Computed values

Calculations on Pd$_{2}$AuSn (P4/mmm) with LDA yield a computed VBM–CBM gap of 0.00 eV.
With r²SCAN, we obtain for Ni$_{7}$AuSn$_{8}$ (P-3m1) a computed VBM–CBM gap of 0.00 eV.
With r²SCAN, we obtain for Cu$_{2}$Co$_{2}$TeO$_{6}$ (C2/m) a magnetization M of 0.55 μB per atom.
Calculations on Ba$_{2}$GaAgO$_{4}$ (P4/mmm) with PBEsol yield a lowest zone-centre optic mode frequency (negative when imaginary) of 87.15 cm⁻¹, a mean high-frequency relative permittivity of 5.378 and a long-wavelength refractive index n$_{∞}$ averaged over polarisation directions of 2.319.